DFT results

r2SCAN+rVV10 on rescaled PBEsol geometries run on Pt (space group Fm-3m), (557) surface, non-reconstructed, misoriented from the (111) plane (remark: not checked against measurements; run without spin, though a magnetic state lies lower) finished: work function = 5.7 eV; vs measured: Pt (Fm-3m): work function 5.3 eV (electrode metal)
DFT (PBEsol) run on Cu (space group Fm-3m), adsorbed atomic Cl on the (111) surface, Cl adsorbed in a threefold fcc hollow at the close-packed B step (triangular microfacet), coordinated to 2 edge and 1 terrace Cu, one adsorbate every 7.6 Å along the step, unreconstructed stepped (332) with 11.7 Å wide terraces (remark: converged only to about 0.04 eV) finished: change in the work function from the clean surface's = 0.17 eV
transition-state theory on ωB97M-V//r2SCAN+rVV10 run on amorphous SiO2 with 4.1 OH per nm², reaction O-[C3H9Si]* + Si2Cl6 → O-Si(SiCl3)Cl2* + [C3H9Si]Cl at a full inhibitor layer of (dimethylamino)trimethylsilane (bound by SiMe3(NMe2) + H* → SiC3H9* + C2H7N; 2.8 per nm²), less one molecule per cell,, 1.45 nm² cell, gas at 10 Pa (remark: not checked against measurements; a higher saddle may lie on the way; one patch of a glass that a learned potential made; the slab has a lower form; with estimated vibrations) finished: log10 of the rate constant of the reaction from the adsorbed state in s⁻¹ (400 °C) = -5.8
DFT (PBEsol) run on Ag_3 adsorbed on 4H-SiC(0001) precovered with 1 ML of H (one atop each topmost Si), most stable configuration found, no reaction with the surface (remark: the same calculation in r2SCAN+rVV10 missed its lab check) finished: binding energy per atom against isolated adatoms (positive if bound) = 0.94 eV, energy to detach one atom as an isolated adatom = 1.07 eV, energy per atom relative to the bulk metal = 1.74 eV, binding energy per atom against free atoms (positive if bound) = 1.34 eV
transition-state theory on RPBE//r2SCAN+rVV10 run on otherwise bare Si(001)-2×1 with one Sn atom in the nearest like top site that isn't bonded to the site, reaction Cl* + H* → HCl(g) (recombinative desorption) at neighbouring atoms of two dimers in one row (Si-Cl and Si-H), 2.36 nm² surface cell (remark: r2SCAN+rVV10 missed its lab check on barriers; a state with two lone dangling bonds may have a lower, spin-polarized form; the products lie above the transition state; the saddle may be that of another motion) finished: log10 of the rate constant of crossing the barrier in s⁻¹ (400 °C) = -0.5, log10 of the rate constant of crossing the barrier in s⁻¹ (600 °C) = 3.0, log10 of the rate constant of crossing the barrier in s⁻¹ (800 °C) = 5.2, log10 of the rate constant of crossing the barrier in s⁻¹ (1000 °C) = 6.7
r2SCAN with HSE06 band edges run on CuAu-I Ga0.5Al0.5As, molybdenum-for-aluminum substitution (Mo_Al), ordered alloy finished: zero phonon line (hole capture at charge 0) = 1.03 eV, relaxation energy (hole capture at charge 0) = 0.07 eV, emission width at 300 K (hole capture at charge 0) = 0.14 eV
LAK on r2SCAN geometries run on amorphous InGaZnO4, H atom (neighbours Ga at 1.56 Å (which has 3 O); nearest O at 2.45 and 2.49 Å) at an O vacancy holding two H (charge +1; as one H on metal and a hydroxyl; the missing O was bonded to 1 In and 2 Ga; nearest metals Ga at 2.0 Å, Ga at 2.2 Å, In at 2.3 Å, Zn at 2.9 Å and Zn at 3.0 Å) (remark: a learned potential made the glass; it may ionize in a larger cell; this form is never the stable one in HSE06) finished: net s spin on the atom (in its PAW sphere) = 0.007 electrons
rev-vdW-DF2 run on CH2CHCHCH2O adsorbed on Ir(211) finished: shortest bond from adsorbate C to surface Ir = 2.11 Å, shortest bond from adsorbate O to surface Ir = 1.93 Å, longest C-C bond length within the adsorbate = 1.52 Å, C-O bond length within the adsorbate = 1.42 Å
LC-ωPBE-D3(BJ)/SMD//B3LYP-D4 with no outer waters run on reaction [Co(H2O)6]²⁺ + C4H13N3 ⇌ [Co(C4H13N3)(H2O)3]²⁺ + 3 H2O in aqueous solution, ligand, in any protonation state: diethylenetriamine (remark: the same calculation in ωB97M-V/SMD missed its lab check; the method's mean absolute error on like measurements is 8.8 log units) finished: log10 of the binding constant at 25 °C = 22.6
r2SCAN meta-GGA run on In-Ga-O in the amorphous phase (In:Ga at. ratio 1:5), Ga atom (neighbours O at 1.83, 1.84, 1.85 and 1.85 Å; nearest metal Ga at 2.85 Å; 4.64 Å from the defect) at an O vacancy (charge +1; the missing O was bonded to 3 Ga; nearest metals Ga at 1.7 Å, Ga at 1.8 Å, Ga at 2.3 Å, Ga at 2.7 Å and Ga at 3.4 Å) (remark: not checked against measurements; a learned potential made the glass; the structure isn't a minimum in HSE06; this method's Ga and In couplings were 30 to 70% too small in two measured radicals; the isotropic part lacks core polarization; this form is never the stable one in HSE06) finished: isotropic ⁶⁹Ga hyperfine coupling = 50.9 MHz, principal ⁶⁹Ga hyperfine value (smallest in size) = 48.7 MHz, principal ⁶⁹Ga hyperfine value (middle in size) = 48.9 MHz, principal ⁶⁹Ga hyperfine value (largest in size) = 55.3 MHz
DFT (PBEsol) run on ZnO, Be_i diffusion, path: the lowest for long-range travel within one plane, charge +2 (remark: not checked against measurements) finished: lowest principal value of the saddle's elastic dipole less the ground state's orientation average (positive if it expands the crystal) = -5.9 eV, middle principal value of the saddle's elastic dipole less the ground state's orientation average (positive if it expands the crystal) = -1.6 eV, highest principal value of the saddle's elastic dipole less the ground state's orientation average (positive if it expands the crystal) = 0.0 eV
HSE06 (partly with r2SCAN force constants) + T-matrix and Boltzmann transport run on c-BN, interstitial zinc atom (Zn_i), q = +2, without phonon-carrier scattering (remark: the same calculation in r2SCAN missed its lab check on dopants that give free carriers; the defect's scattering is probably a little low; from a small supercell, whose images affect the defect strongly) finished: threshold defect concentration (lowering the lattice thermal conductivity at 300 K by 10%) = 2.1e+18 cm⁻³, threshold defect concentration (lowering the lattice thermal conductivity at 300 K by 50%) = 3.3e+19 cm⁻³